Calculated properties

[HSE06] c-silicon, platinum–antimony defect pair (PtSi–SbSi), total magnetic moment 0 μB for q = +1 and 1 μB for q = 0: transition level above valence band (+1/0) = 0.56 eV, transition level below conduction band (+1/0) = 0.57 eV
[DD-r2SCAN] 4H-silicon carbide in P63mc, germanium–sulfur defect pair (GeSi–SC), hh configuration (C at an h site, Si at an h site), magnetic moment 0 μB in charge state +2 and 1 μB in charge state +1 (remark: the pair isn't bound at some charges): transition level above valence band (+2/+1) = 2.69 eV, transition level below conduction band (+2/+1) = 0.81 eV
[HSE06] cubic Al4AsSb3 in P-43m, aluminum-site copper (CuAl), ordered alloy (remark: spin-orbit coupling matters here, and is left out; less sure for a partly filled d or f shell; this method missed its lab check): transition level above valence band (0/-1) = 0.33 eV, transition level below conduction band (0/-1) = 1.10 eV, transition level above valence band (-1/-2) = 0.84 eV, transition level below conduction band (-1/-2) = 0.58 eV
[r2SCAN] ferroelectric orthorhombic hafnium oxide, hafnium-site tungsten (WHf), total magnetic moment 1 μB for q = -3 and 0 μB for q = -4 (remark: this method missed its lab check): transition level above valence band (-3/-4) = 4.60 eV, transition level below conduction band (-3/-4) = 0.33 eV
[dielectric-dependent range-separated hybrid r2SCAN] a vacancy of Mo beside O on Se's site in free-standing monolayer 2H-MoSe2 (remark: such values missed their lab check): transition level above valence band (-1/-2) = 2.20 eV, transition level below conduction band (-1/-2) = 0.23 eV, transition level relative to the vacuum level (-1/-2) = -3.78 eV
[HSE06] ZrO2 in Pca21, interstitial Fe (remark: a lower state may be missing; less sure for a partly filled d or f shell; a charge may not be stable; the host's gap may be too narrow; this method missed its lab check): transition level above valence band (+1/0) = 4.40 eV, transition level below conduction band (+1/0) = 1.13 eV, transition level above valence band (0/-1) = 4.60 eV, transition level below conduction band (0/-1) = 0.93 eV
[G0W0 from r2SCAN + r2SCAN relaxation energies] wurtzite BeO in P63mc, Ag on Be's site (remark: less sure for a partly filled d or f shell; the carriers may be the host's own; a charge may not be stable; the host's gap may be too narrow; a doubtful quasiparticle; not converged with the cell's size; not checked against measurements): transition level above valence band (+2/+1) = 1.36 eV
[HSE06] inverse spinel zinc orthostannate in P4122, fluorine in an interstitial position (F_i) (remark: a lower state may be missing; the host's gap may be too narrow; the guest may have taken a host atom's site; this method missed its lab check): transition level above valence band (+2/+1) = 1.01 eV, transition level below conduction band (+2/+1) = 2.30 eV, transition level above valence band (+1/-1) = 1.79 eV, transition level below conduction band (+1/-1) = 1.52 eV
[r2SCAN] cubic yttrium oxide in Ia-3, yttrium-site vanadium, at the Y site with 6 O neighbors (average distance 2.28 Å), spin moment 1 μB in the +3 charge state and 0 μB in the +2 charge state (remark: one charge would lose its carrier to a band; the host itself traps this carrier about as well; this method missed its lab check): transition level above valence band (+3/+2) = -0.39 eV, transition level below conduction band (+3/+2) = 5.06 eV
[r2SCAN] HZO in Pc, carbon–yttrium defect pair (CO–YHf), chemically ordered alloy, most stable configuration at every charge state (remark: its two charges lie on unlike sites or axes; not checked against measurements): transition level above valence band (+1/-1) = 2.39 eV, pressure coefficient of the transition level's height above the valence band (+1/-1) = -2 meV/GPa, pressure coefficient of the transition level's depth below the conduction band (+1/-1) = 15 meV/GPa
[DD-RSH-CAM] alpha-GeSe in Pnma, Ag on Ge's site (remark: may be too deep; less sure for a partly filled d or f shell; this method missed its lab check): transition level above valence band (0/-1) = 0.15 eV, transition level below conduction band (0/-1) = 1.15 eV
[DD-r2SCAN] rutile tin dioxide in P42/mnm, zinc–vacancy defect pair (ZnSn–VO), lowest-energy configuration for each charge state (remark: not checked against measurements): transition level above valence band (+1/0) = 1.34 eV, pressure coefficient of the transition level's height above the valence band (+1/0) = -7 meV/GPa, pressure coefficient of the transition level's depth below the conduction band (+1/0) = 61 meV/GPa
[DD-r2SCAN] CuAu-type As2GaIn, carbon–carbon defect pair (CAs–CAs), chemically ordered alloy, most stable configuration at every charge state (remark: the pair may not be bound; not checked against measurements): transition level above valence band (+2/-2) = 0.40 eV, pressure coefficient of the transition level's height above the valence band (+2/-2) = -78 meV/GPa, pressure coefficient of the transition level's depth below the conduction band (+2/-2) = 178 meV/GPa
[DD-r2SCAN] wurtzite aluminum nitride, nitrogen-site antimony (SbN), total magnetic moment 1 μB for q = +1 and 0 μB for q = 0: transition level above valence band (+1/0) = 2.47 eV, transition level below conduction band (+1/0) = 4.18 eV
[dielectric-dependent range-separated hybrid r2SCAN] interstitial B inside the layer in free-standing monolayer 1T-HfS2 (remark: the same atoms are lower as another defect; such values missed their lab check): transition level above valence band (+2/+1) = 1.24 eV, transition level below conduction band (+2/+1) = 1.82 eV, transition level relative to the vacuum level (+2/+1) = -6.26 eV
[r2SCAN with HSE06 band edges] Si2CN4 in Aea2, interstitial Fe (remark: a lower state may be missing; less sure for a partly filled d or f shell; the host's gap may be too narrow): transition level above valence band (+2/+1) = 1.88 eV, transition level below conduction band (+2/+1) = 3.89 eV, transition level above valence band (+1/0) = 3.04 eV, transition level below conduction band (+1/0) = 2.74 eV, transition level above valence band (0/-1) = 3.62 eV, transition level below conduction band (0/-1) = 2.15 eV
[r2SCAN with HSE06 band edges] alpha-alumina, oxygen-site hydrogen (HO) (remark: the carriers may be the host's own; a charge may not be stable; the host's gap may be too narrow; this method missed its lab check): transition level above valence band (0/-1) = 7.16 eV, transition level below conduction band (0/-1) = 0.95 eV